Computed values

Task: estimate the LDA result for a Ta-for-Nb substitution (4-fold site) in Nb3Ga2 (P4/mbm, no. 127) (substitution level 1/18).
Answer: electronic density of states near the Fermi level (within about 0.4 eV) 0.428 states/eV per atom

Task: estimate the r2SCAN result for TiVGeSi3 (C222, no. 21).
Answer: electronic density of states near the Fermi level (within about 0.4 eV) 0.346 states/eV per atom

Task: estimate the AM05 result for a Mo-for-W substitution in chi-WCo3 (substitution level 1/6) (remark: doubtful: the average over energy may be far from the value at the Fermi level itself, and can even change the other way).
Answer: electronic density of states near the Fermi level (within about 0.4 eV) 0.945 states/eV per atom

Task: estimate the PBEsol result for Ni2CuTe4 (Fd-3m, no. 227).
Answer: electronic density of states near the Fermi level (within about 0.4 eV) 0.633 states/eV per atom

Task: estimate the LDA result for neutral Hf on the Zr site in HfZrSe3Te (P3m1, no. 156) (cell size N_atoms = 24).
Answer: electronic density of states near the Fermi level (within about 0.4 eV) 0.202 states/eV per atom

Q: What does PBE give for Si (Pm-3m, no. 221)?
A: The electronic density of states near the Fermi level (within about 0.4 eV) is 0.475 states/eV per atom.

Q: What does PBE+D3(BJ) give for an I-for-Te substitution (site 1 of 4) in NbWSe2Te2 (P3m1, no. 156) (substitution level 1/12) (remark: doubtful: the average over energy may be far from the value at the Fermi level itself, and can even change the other way)?
A: The electronic density of states near the Fermi level (within about 0.4 eV) is 0.473 states/eV per atom.

Q: What does PBE+D3(BJ) give for Cl substituting for Te in Pt2SSe2Te (P3m1) (11.1% Cl) (remark: doubtful)?
A: The electronic density of states near the Fermi level (within about 0.4 eV) is 0.300 states/eV per atom.

Q: What does r2SCAN give for neutral interstitial B in face-centered cubic Li (cell size N_atoms = 36)?
A: The electronic density of states near the Fermi level (within about 0.4 eV) is 0.429 states/eV per atom.

Task: estimate the PBEsol result for a Ta-for-Lu substitution in LuGa3 (Pm-3m, no. 221) (dopant: Ta, 25%) (remark: doubtful: the k-mesh, or the interpolation on it, may be too coarse).
Answer: electronic density of states near the Fermi level (within about 0.4 eV) 0.332 states/eV per atom

Task: estimate the LAK result for In3AsSb2 (P3m1) (remark: doubtful).
Answer: electronic density of states near the Fermi level (within about 0.4 eV) 0.025 states/eV per atom

Q: What does WC give for the (11-20) surface of NiAs-type CrTe (P63/mmc, no. 194) (4.1 Å thick film)?
A: The electronic density of states near the Fermi level (within about 0.4 eV) is 0.638 states/eV per atom, the spin polarization P close to the Fermi level is 94.63 % and the largest local magnetic moment (spin contribution) is 4.174 μB.

Task: estimate the PBEsol result for Na2Zn2AsSb (P4mm) (remark: doubtful).
Answer: electronic density of states near the Fermi level (within about 0.4 eV) 0.070 states/eV per atom

Q: What does PBEsol give for a neutral Ru-site vacancy in BaRu2P2 (I4/mmm, no. 139) (cell size N_atoms = 25)?
A: The electronic density of states near the Fermi level (within about 0.4 eV) is 0.426 states/eV per atom.

Q: What does PBEsol give for a Ga-for-Si substitution in MoSi (P213, no. 198) (dopant: Ga, 25%) (remark: doubtful: the average over energy may be far from the value at the Fermi level itself, and can even change the other way)?
A: The electronic density of states near the Fermi level (within about 0.4 eV) is 0.584 states/eV per atom.

Q: What does r²SCAN+SOC give for a neutral Si-site vacancy (5-fold site) in ThRhSi3 (I4mm, no. 107) (cell size N_atoms = 25)?
A: The electronic density of states near the Fermi level (within about 0.4 eV) is 0.385 states/eV per atom.

Task: estimate the PBE result for a Cl-for-N substitution (next to 3 Hf and 3 Zr) in HfZr2N3 (P-3m1, no. 164) (substitution level 1/12).
Answer: electronic density of states near the Fermi level (within about 0.4 eV) 0.326 states/eV per atom

Q: What does PW91 give for AgAl (P3m1, no. 156)?
A: The electronic density of states near the Fermi level (within about 0.4 eV) is 0.313 states/eV per atom.

Q: What does PBE give for Mg5Al3 (Amm2, no. 38)?
A: The electronic density of states near the Fermi level (within about 0.4 eV) is 0.420 states/eV per atom.

Task: estimate the LDA result for Co3Ir (Pm-3m).
Answer: electronic density of states near the Fermi level (within about 0.4 eV) 1.518 states/eV per atom, spin polarization P close to the Fermi level -7.49 % and largest local magnetic moment (spin contribution) 1.176 μB

Task: estimate the r2SCAN result for neutral Ge on the C site in Ge3C (R3m, no. 160) (cell size N_atoms = 28).
Answer: electronic density of states near the Fermi level (within about 0.4 eV) 0.096 states/eV per atom

Q: What does PBE give for the (11-20) surface of NiAs-type MnSb (8.2 Å thick film)?
A: The electronic density of states near the Fermi level (within about 0.4 eV) is 0.660 states/eV per atom, the spin polarization P close to the Fermi level is -12.01 % and the largest local magnetic moment (spin contribution) is 3.488 μB.

Task: estimate the r2SCAN result for a neutral C vacancy in TiNbAlC (P-6m2) (32-atom cell).
Answer: electronic density of states near the Fermi level (within about 0.4 eV) 0.439 states/eV per atom

Task: estimate the rev-vdW-DF2 result for HfZr2In3C6 (Pm, no. 6).
Answer: electronic density of states near the Fermi level (within about 0.4 eV) 0.451 states/eV per atom

Q: What does PBE give for a C-for-N substitution (site 2 of 4) in TaNbN2 (Pmm2, no. 25) (substitution level 1/12) (remark: doubtful)?
A: The electronic density of states near the Fermi level (within about 0.4 eV) is 0.190 states/eV per atom.

Q: What does r2SCAN give for Ta3In5 (Im-3m)?
A: The electronic density of states near the Fermi level (within about 0.4 eV) is 0.777 states/eV per atom.

Q: What does PW91 give for FeCo (Pm-3m) (remark: doubtful)?
A: The electronic density of states near the Fermi level (within about 0.4 eV) is 0.714 states/eV per atom and the spin polarization P close to the Fermi level is -54.49 %.

Task: estimate the LDA result for MoMn2Si (Fm-3m, no. 225) (remark: doubtful).
Answer: electronic density of states near the Fermi level (within about 0.4 eV) 0.496 states/eV per atom

Q: What does PBEsol give for a Zn-for-Pt substitution (site 2 of 2) in Pt2GeSi (P21/m, no. 11) (dopant: Zn, 25%)?
A: The electronic density of states near the Fermi level (within about 0.4 eV) is 0.282 states/eV per atom.

Task: estimate the PBE result for Sn substituting for Al (site 4 of 5) in Nb2Rh5Cu2Al5 (P4mm) (10% Sn) (remark: doubtful: the average over energy may be far from the value at the Fermi level itself, and can even change the other way).
Answer: electronic density of states near the Fermi level (within about 0.4 eV) 0.439 states/eV per atom

Q: What does r²SCAN+rVV10 give for BiVC2 (P3m1, no. 156)?
A: The electronic density of states near the Fermi level (within about 0.4 eV) is 0.452 states/eV per atom.

Q: What does PBE give for Pd substituting for Pt (site 2 of 3) in Pt3NiAl6 (P3m1) (1 in 9)?
A: The electronic density of states near the Fermi level (within about 0.4 eV) is 0.220 states/eV per atom.